Sc21CsAs18Te6 (P-31m) | r2SCAN+rVV10 | energy of formation -1.52 eV per atom
NbO5As (P4/n) | HSE | calculated band gap 4.80 eV
TaTlO3 (Pm-3m) | r2SCAN+rVV10 | energy of formation -2.44 eV per atom
V2O5 (P4/n) | r²SCAN | bulk modulus 31 GPa [lab value: V2O5 (Pmmn): bulk modulus = 50 GPa]
SnRu2Te (Pmn21) | r2SCAN+rVV10 | volume 18.4 Å³ per atom
GeSiSe4 (P21) | DD-RSH-CAM with spin-orbit coupling | calculated band gap 3.02 eV
ZrHf2O5S (P21/c) | HSE | calculated least direct gap 2.94 eV
SnRh2Ac (Cmcm), slab: large | r²SCAN (remark: −0.90 eV on another face) | adsorption energy of H2O by r2SCAN -0.62 eV
SnMnSi2O6 (C2/c) | r2SCAN+U | shear modulus 44 GPa | Young's modulus 116 GPa
Ir8Fe4Li3Si (Pm-3m) | r²SCAN | calculated band gap 0.00 eV
PtPdLa3KTe3 (P-3m1) | r2SCAN+rVV10 | density 6.58 g/cm³ | energy above competing phases 54 meV/atom | cohesive energy 4.99 eV/atom | states at Fermi level 0.34 per eV per atom
ReLa3O6Cl3 (P63/m) | r2SCAN+rVV10 | largest atomic moment 0.46 μB | magnetisation 0.00 T | lead of parallel spins over the best other order -3 meV per magnetic atom